Q: What does HSE06-D3(BJ)//r2SCAN+rVV10 give for the reaction MoCl5 → MoCl4* + Cl* on HfO₂ (amorphous, 6.7 surface F per nm²) (1.19 nm² supercell) (remark: r2SCAN+rVV10 missed its lab check on barriers; a lower path may exist; one patch of a glass that a learned potential made; the slab has a lower form)?
A: The energy barrier with respect to the adsorbed state is -0.09 eV and the saddle-point energy relative to the isolated reactants is -1.97 eV.

Q: What does r2SCAN+rVV10 give for the reaction PC4H10O3* → C4H8 + PH2O3* at a full inhibitor layer of butylphosphonic acid (bound by BuPO3H2 → PC4H10O3* + ½ H2; 5.6 per nm²) on bare TiN(100) surface (1.78 nm² supercell) (remark: this method missed its lab check on layers' densities and losses; other bonds change too; the saddle may be that of another motion)?
A: The E_a is 4.62 eV.